F-decorated O vacancy near the interface of amorphous Al2O3 on amorphous InGaZnO4, a-InGaZnO4 side of interface 2, d = 2.5 Å
functional: HSE06 hybrid DFT
remark: one site in one model; a nearby site is lower; a lower state of another sort isn't counted; a lower structure may be missing; not checked against measurements
E_b(F) referenced to F interstitial 6.3 Å inside a-InGaZnO4, bound > 0, E_F = E_V of a-InGaZnO4: 1.77 eV